DFT results

Task: estimate the HSE06 result for Sr$_2$NiPt$_4$Ge$_3$ (space group P$\bar{4}$m2).
Answer: calculated band gap 0.00 eV

Task: estimate the HSE06 result for Fe$_9$Ga$_7$O$_{24}$ (space group P1).
Answer: calculated band gap 3.36 eV

Q: What does HSE06 give for BiIn2Te4 (space group P4/nnc)?
A: The calculated band gap is 1.54 eV.

Q: What does HSE06 give for EuLuS$_2$ (space group R$\bar{3}$m)?
A: The calculated band gap is 0.00 eV.

Q: What does HSE06 give for K$_2$Hg$_2$TeO$_6$ (space group C2/m)?
A: The calculated band gap is 1.98 eV.

Q: What does HSE06 give for RbGaThBr$_6$ (space group P$\bar{3}$1c)?
A: The calculated band gap is 4.49 eV.

Q: What does HSE06 give for AuTe2S (space group No. 2)?
A: The calculated band gap is 0.00 eV.

Task: estimate the HSE06 result for HfCoRuGa (space group F$\bar{4}$3m).
Answer: calculated band gap 0.16 eV

Q: What does HSE06 give for BaLa$_2$O$_2$ (space group I4/mmm)?
A: The calculated band gap is 0.00 eV.

Q: What does r2SCAN+rVV10 give for NaScPaSe$_4$ (space group Imma)?
A: The calculated band gap is 0.47 eV.

Q: What does HSE06 give for Li$_3$Cr$_2$NpS$_6$ (space group C2/m)?
A: The calculated band gap is 1.58 eV.

Task: estimate the r²SCAN result for Nb$_5$Cu (space group P4/mmm).
Answer: calculated band gap 0.00 eV